* VWSn2 (Cmmm): r2SCAN density 9.54 g/cm³, energy above competing phases 205 meV/atom, cohesive energy 4.66 eV/atom, states at Fermi level 0.46 per eV per atom
* BaCo2GeO6 (C2/m): r²SCAN+U formation energy -1.9 eV/atom
* BeCN2 (I-42d): r²SCAN+rVV10 formation energy -0.6 eV/atom
* LaCoC(102) (P4_2/mmc), another termination, nonmagnetic calculation: PBEsol surface energy 1.3 J/m2
* NiO (P6_3/mmc): r²SCAN+U+rVV10 density 6.78 g/cm³ [measured: NiO (fcc, Fm-3m): density = 6.72 g/cm³]
* Sc2GaTiO6 (P31m): r²SCAN+U volume 11 Å³/atom
* FePd6Au (P4/mmm): r2SCAN density 12.36 g/cm³, energy above competing phases 4 meV/atom, cohesive energy 4.21 eV/atom, states at Fermi level 0.77 per eV per atom
* Ni2Mo3Cl14 (C2/m): r²SCAN+U+rVV10 volume 23 Å³/atom
* Cs2CuGaI6 (Imm2): r²SCAN+rVV10 calculated band gap 1.2 eV
* Cs3CdO2(NO3) (P-1): r2SCAN volume 23 Å³/atom
* Cr3Al2C (P4_132), double counting: fixed, bands: r2scan, kelvin: 600: r²SCAN+DMFT at 600 K with a fixed double counting magnetic ions' share of the states at the poorer edge of the gap by DMFT, taken as 0 if there is no gap or a wide band sets it 0.00 %
* Sb2O5(100) (C2/c): r2SCAN surface energy 1.0 J/m2
* NbWFe4 (P6_3mc): PBEsol bulk modulus 259 GPa
* Fe3GaO6 (Pna2_1): r²SCAN+U bulk modulus 190 GPa
* MnCoRhAs (F-43m): r2SCAN largest atomic moment 3.73 μB, magnetisation 1.31 T, size of the spin polarisation at Fermi level 85 %, lead of parallel spins over the best other order 198 meV per magnetic atom
* Bi3O2SeSCl (P4/nmm): r²SCAN+rVV10 magnetic moment 0.0 μB/atom